Computed values

## Ba2LaNbO6 (space group C2/m)
GGA-PBE results
crystallographic density Dx: 6.09 g/cc
decomposition energy ΔEd (compound minus competing phases): 6 meV atom⁻¹
cohesive energy per atom: 6.39 eV/atom

## FeAu₃Cl₆ (space group No. 148)
r²SCAN+U+rVV10 results
magnetization M: 0.0 μ_B/atom

## ScCoIn₂ (space group No. 63)
r2SCAN meta-GGA results
bulk modulus B0: 86 GPa

## chlorine trifluoride (space group No. 44)
diffusion Monte Carlo on cohesion (with LDA's fixed nodes, against r²SCAN+rVV10) results
cohesive energy correction ΔE_coh from diffusion quantum Monte Carlo: -0.28 eV/atom